DFT results

Compound	Space group	Functional	Remark	Result	lab value
W6MoTa	Cmmm, #65	HSE06	-	calculated band-gap energy 0.00 eV	-
Mo5Ti4Nb	P4/mmm, #123	PET-OMat-S (machine-learned potential)	-	bulk modulus K 173 GPa	-
Hg2Sn2SSeTe2	R3m, #160	r2SCAN	doubtful: it includes the strain energy of another functional's geometry	E_form -0.19 eV/atom	-
HgCl2	Fm-3m, #225	r2SCAN+D3(BJ)	-	E_form -0.57 eV/atom	HgCl2 (Pnma): formation enthalpy = -224 kJ/mol (298 K)